First-principles data

We ran r2SCAN+rVV10 on F10SrTe2 (C2/c) and found that its Te–F nearest-neighbor distance is 1.92 angstrom and its Sr–F nearest-neighbor distance is 2.49 angstrom.
We ran DD-RSH-CAM on the beryllium vacancy in AsBePSn (I2_12_12_1) and found that its trap level E_t − E_v (2+/+) is 0.33 eV, its trap depth E_c − E_t (2+/+) is 1.07 eV, its trap level E_t − E_v (-/2-) is 0.63 eV and its trap depth E_c − E_t (-/2-) is 0.77 eV.
We ran HSE06 on BaF22Sb2Xe5(010) (Fmmm) (2 F termination above 2 F, from the bulk band edges) and found that its electron affinity is 4.7 eV.
We ran r2SCAN with HSE06 band edges on cobalt at the hafnium position in distorted perovskite strontium hafnium sulfide and found that its N_unpaired (q = +3) is 4, its N_unpaired (q = +2) is 3, its N_unpaired (q = -2) is 3 and its N_unpaired (q = -3) is 2.
We ran r2SCAN on the neutral chromium vacancy in chromium aluminum carbide MAX phase (Cr-rich limit) and found that its E_f is 2.3 eV.
When a complex of the lithium interstitial and yttrium at the hafnium position in monoclinic hafnium oxide is calculated with PBE0, the metastable trap level E_t − E_v (0/-) is 6.01 eV.
When Au3Ga4SiSr2(112) (P-4m2) (AuGa termination above Sr2AuGa2Si) is calculated with r2SCAN, the surface relaxation Δz of the outer Au atoms (relative to the slab center, outward positive) is -0.34 angstrom and the surface relaxation Δz of the outer Ga atoms (relative to the slab center, outward positive) is -0.11 angstrom.
We ran HSE06 on CdK2Pb(001) (Cmcm) (Cd termination above K2Pb, from the bulk band edges) and found that its ionization potential (IP) is 3.2 eV.
We ran r2SCAN on NpPt(001) (Cmcm) (NpPt termination above NpPt) and found that its local magnetic moment of the topmost Np atoms is 3.76 μ_B.
We ran r2SCAN+rVV10 with HSE06 band edges on the hydrogen interstitial in AsLaSeSr (R3m) (under the most favorable growth conditions for the defect) and found that its E_form at the VBM (q = +1) is 0.26 eV and its E_form at the VBM (q = -1) is 2.49 eV.
We ran r2SCAN with HSE06 band edges on iron at the scandium position in scheelite scandium vanadate (remark: further charges may be stable) and found that its emission bandwidth at 300 K for hole capture by a center of charge -1 is 0.49 eV.
When As3MnS6Tl(10-10) (P31c) (half a plane of S termination above S, As, Tl, As, S, 2 S, As, S, 2 Mn, S, As, 2 S, S, As, Tl, As, S, 2 S and S) is calculated with r2SCAN, the surface relaxation Δz of the outer S atoms (relative to the slab center, outward positive) is 0.07 angstrom.
When chlorine at the oxygen position in O7STe2 (Pmn2_1) (site 2a: 0 0.71 0.67) is calculated with HSE06 (remark: The perfect crystal gains by a distortion that a defect or a carrier set off in another calculation, so it is probably unstable at 0 K, and these numbers are for the undistorted form), the trap level E_t − E_v (+/-) is 2.98 eV and the trap depth E_c − E_t (+/-) is 1.47 eV.
We ran r2SCAN on IrLiSn4(001) (I4/mcm) (half a plane of Li termination above 2 Sn) and found that its workfunction is 3.5 eV.
When Ni7PdSi8(-111) (P-1) (Ni2Si2 termination above Ni2Si2 and 2 Si) is calculated with r2SCAN, the workfunction is 4.7 eV.
When boron at the magnesium position in rocksalt magnesium oxide is calculated with HSE06 (remark: some electrons of B_Mg(-2) may be the host's own), the defect magnetic moment μ in the q = -2 state is 1 μ_B.